Simulation summary

trigonal CoLaPoO6 (P312) | PBEsol | mean atomic volume 14 A^3/atom
monoclinic Sn2TaS3Se3 (Cm) | rev-vdW-DF2 | mean atomic volume 24 A^3/atom
monoclinic Mo2V6Nb (C2/m) | PBEsol | mean atomic volume 14 A^3/atom
orthorhombic Ag2SiTe3 (Cmc21) | LDA | mean atomic volume 29 A^3/atom